Calculated properties

BeO (P6_3mc), wurtzite structure, in tension along [2-1-10], other stresses relaxed by r²SCAN -> transverse strain (perpendicular to the load and to [0001], at 15% tensile strain) -4.0 %, transverse strain (perpendicular to the load and to [0001], at 17.5% tensile strain) -4.7 %, transverse strain (perpendicular to the load and to [0001], at 20% tensile strain) -5.5 %
elementary step SiHCl3* → SiCl3* + H* on CoSi(100) (Co/Si termination, CH2CHCH2 precoverage 3.4 nm⁻²), 1.17 nm² cell by harmonic transition-state theory on optB88-vdW//rev-vdW-DF2 (remark: the same calculation in rev-vdW-DF2 missed its lab check on clean surfaces' barriers; the layer rearranges into a higher form than its reference, and a lower one may exist; may be too fast, as any rise to the separated fragments isn't counted) -> log10 of the forward rate constant in s⁻¹ (200 °C) 12.3, log10 of the forward rate constant in s⁻¹ (300 °C) 12.5, log10 of the forward rate constant in s⁻¹ (400 °C) 12.6, log10 of the reaction probability per collision from the gas (300 °C, if the layer doesn't block it) 0.0
HF-induced Si–C bond rupture in Si(OH)3-CH2Si(OH)3 (a molecular model of SiC or SiCO) in aqueous media, 3 further explicit waters, etchant at 1 mol/L, associative path by ωB97M-V/SMD//B3LYP-D4 (remark: this method missed its lab check) -> Gibbs energy barrier at 25 °C (largest rise from the reactants or any minimum reached first) 147.8 kJ/mol, log10 of the Eyring rate per bond in s⁻¹ (25 °C, 1 mol/L of etchant) -13.1, log10 of the second-order Eyring rate constant per bond in L mol⁻¹ s⁻¹ (25 °C, dilute limit) -13.1
a free-standing (-111) film of 6 cation layers cut from monoclinic (P21/c) ZrO2, bare, doped with 1 Ca for Zr and 1 O vacancy per 44 Å² cell, dopants in the outermost cation layer by one-shot HSE06 on r2SCAN+rVV10 orbitals and geometries (remark: not checked against measurements; the k-mesh can miss a band edge) -> ionisation energy (face near the dopants) 6.76 eV, ionisation energy (far face) 7.59 eV, electron affinity (face near the dopants) 1.68 eV, electron affinity (far face) 2.51 eV, computed band gap (counting any surface states) 5.08 eV
luzonite Ga0.75Al0.25As (P-43m), point defect C_As, an ordered alloy by r2SCAN with HSE06 band edges (remark: this method missed its lab check) -> highest stable charge 0.00 e, lowest stable charge -1 e
IrSi (Pnma), Sn migration by the vacancy mechanism, on Si's site, paired with a vacancy of Si, axes b < a < c, rich limits set by the pure elements or spontaneous vacancies, ignoring other compounds by PBEsol on r2SCAN geometries (remark: the same calculation in r2SCAN missed its lab check; an upper bound; diffusion in real samples may be far faster) -> activation energy of diffusion with equilibrium vacancies (Ir-rich) 3.38 eV, activation energy of diffusion with equilibrium vacancies (Si-rich) 4.83 eV
aqueous cleavage of the Si-Ge bond of SiH2-Ge on an edge of a ten-atom cage cut from silicon and capped with H, as on a (100) face, with Si elsewhere (a cluster model of SiGe) by HF, 3 further explicit waters, etchant at 1 mol/L, an alternative to the lowest path found, associative path by PBE0-D3(BJ)/SMD//B3LYP-D4 (remark: this method missed its lab check; ωB97M-V's barriers for Ge and SiGe are far above those from measured etch rates) -> Gibbs energy barrier at 25 °C (largest rise from the reactants or any minimum reached first) 102.4 kJ/mol
hydroxylated monoclinic HfO2(001) surface (7.6 bridging OH/nm²), F atom (bonded to C; F-C 1.34 Å; one of 3 alike) of intact adsorbed hexafluoroacetylacetone (enol), coverage 0.95 per nm² by r2SCAN on r2SCAN+rVV10 geometries (remark: at best metastable, as a reacted form is lower) -> Bader charge of F (ground state) -0.67 e, Bader charge of F (with the core hole, counting its charge) 0.07 e, adsorbate's gain of Bader electrons with the core hole (which overstates the charge transfer) 0.14, range of the initial-state F 1s shifts over the like atoms (highest less lowest) 0.06 eV
pristine MgO (100) facet, C atom (bonded to H, 2 C and Co; one of 5 alike) of intact adsorbed CoCp(CO)2, coverage 0.71 per nm² by r2SCAN ΔSCF on r2SCAN+rVV10 geometries (remark: its lab check passed, but had no case like this; less sure, as electrons probably drifted into a level that the hole pulls down) -> core-level C 1s binding energy (from the vacuum level of the adsorbate-free surface, calibrated to one measured line) 290.54 eV
single Ir atom on free-standing ML 1T-PtSe2 with a top-bottom Se vacancy pair at the shortest possible separation by RPBE on r2SCAN+rVV10 geometries (remark: not checked against measurements; leaving the opening costs more; a lower state that displaces an atom of the sheet isn't counted) -> barrier to pass through the sheet from its deepest site 1.36 eV
bare Rh(111), Cl atom (bonded to W, and to 2 Rh of the surface; Cl-W 2.59 Å, Cl-surface Rh 2.49 to 2.52 Å) of intact adsorbed WOCl4, coverage 1.01 per nm² by r2SCAN+rVV10 (remark: partly dissociated, with a bond stretched by over 18%; at best metastable, as a reacted form is lower) -> height above the adsorbate-free surface's top heavy atom 2.1 Å
gallium zinc oxide (amorphous, 5 Ga per 1 Zn), Zn atom (bonded to 4 O; 3.08 Å from the defect) at interstitial H (charge -1; as a hydroxyl; nearest metals Ga at 2.3 Å, Ga at 2.4 Å, Ga at 2.6 Å, Ga at 2.7 Å and Zn at 3.1 Å) by HSE06 on r2SCAN geometries (remark: such values missed their lab check; a learned potential made the glass; metals trap two of the electrons) -> quadrupole coupling C_Q of ⁶⁷Zn -20.6 MHz
Br⁻ binding to [Au(H2O)2]⁺ in water (giving [AuBr(H2O)] + H2O) by PBE0-D3(BJ)/SMD//B3LYP-D4 with no outer waters (remark: the same calculation in ωB97M-V/SMD missed its lab check; the method's mean absolute error on like measurements is 10.0 log units) -> log10 of the binding constant at 25 °C 20.0
NbP (I4_1md), free-standing (112) slab, 1.09 nm thick,, 10 atomic layers, unlike faces with the top one Nb-terminated, with 3.4 H atoms/nm² adsorbed in an ordered layer on the top face, 300 K, current along [1-10], by projection on atomic spheres by r²SCAN (remark: magnetic here, unlike the bulk, perhaps spuriously; functionals differ widely on its moments) -> share of the ballistic conductance (on the adsorbed H) 0.1 %, share of the ballistic conductance (layer 1 from the top, Nb) 33.6 %, share of the ballistic conductance (layer 2 from the top, P) 2.0 %, share of the ballistic conductance (layer 3 from the top, Nb) 13.2 %, share of the ballistic conductance (layer 4 from the top, P) 0.7 %, share of the ballistic conductance (layer 5 from the top, Nb) 10.6 %
otherwise clean A-face InP(111) in the 2×2 reconstruction, reaction CH3* + H* → CH4(g) (recombinative desorption) at two bonded surface atoms (In-CH3 and P-H), 1.80 nm² cell by transition-state theory on RPBE//r2SCAN+rVV10 (remark: r2SCAN+rVV10 missed its lab check on barriers; a higher saddle may lie on the way) -> log10 of the rate constant of crossing the barrier in s⁻¹ (400 °C) 0.7, log10 of the rate constant of crossing the barrier in s⁻¹ (550 °C) 3.0, log10 of the rate constant of crossing the barrier in s⁻¹ (700 °C) 4.6
4H-SiC, point defect Mn_Si, 4H polytype, quasi-cubic (k) Si site, charge -1, 4 unpaired electrons, no free-carrier scattering, 1e20 defects/cm³ by r2SCAN + T-matrix and Boltzmann transport (remark: this method missed its lab check on dopants that give free carriers; the defect's scattering is probably a little low; leaves out scattering by the defect's spin or reorientation; rough, as its electronic state depends on the k-points; sensitive to a small gap between the defect's levels) -> lattice thermal conductivity at 300 K (perpendicular to c) 179 W/(m K), lattice thermal conductivity at 300 K (along c) 151 W/(m K)